* CuAl (C2/m), W on Cu's site, the 4i Cu site whose nearest neighbor is Al at 2.49 Å, cell with β = 125°: r²SCAN + defect scattering theory (remark: not checked against measurements) direction-averaged residual resistivity per atomic percent in the dilute limit 40.5 μΩ cm per at.%, specific residual resistivity along the a axis (dilute limit) 48.6 μΩ cm per at.%, b-axis residual resistivity per atomic percent in the dilute limit 31.4 μΩ cm per at.%, c-axis residual resistivity per atomic percent in the dilute limit 39.2 μΩ cm per at.%
* loss of one H atom from adsorbed IrHF5 to the Ir(111) surface, leaving IrF5* and H*: RPBE//rev-vdW-DF2 activation barrier relative to the adsorbed reactant 0.16 eV
* the aqueous cleavage of the Si-F bond of Si(OH)3-F by acid hydrolysis with H3O⁺, 3 further explicit waters, etchant at 1 mol/L, associative path: ωB97M-V/C-PCM//B3LYP-D4 (remark: this method missed its lab check; probably too high, as the hydronium must stay beside the bond) Δ‡G at 25 °C (greatest increase from the reactants or any preceding local minimum) 103.9 kJ mol⁻¹, log10 of the Eyring rate constant per bond (s⁻¹) at 25 °C and 1 M etchant -5.4
* nitrogen vacancy near the interface of silicon (001) with Si4O5N2, 4.1 Å into the a-Si4O5N2 layer from interface 1, bonded to 3 Si, EF at EV(Si), reference: N2 molecules: HISS (remark: one site in one model; not checked against measurements) defect formation energy in charge state 0 5.19 eV